InScSe3 (R3m) | r2SCAN+rVV10 | density ρ 4.98 g/cm3 | energy of cohesion 4.30 eV atom⁻¹
BaFeO2 (C2/c) | r2SCAN+U | E_f -2.19 eV atom⁻¹